Q: What does ωB97X-D3(BJ) give for gaseous LaCl3(AsH3) (name: (arsine)trichlorolanthanum)?
A: The La–Cl distance (center to ligand) is 2.613 Å, the d(La–As) is 3.047 Å, the smallest As–La–Cl bond angle is 82 deg, the largest angle subtended at La by As and Cl is 87 deg, the smallest chlorine–lanthanum–chlorine angle is 118 deg and the maximum Cl-La-Cl angle is 120 deg.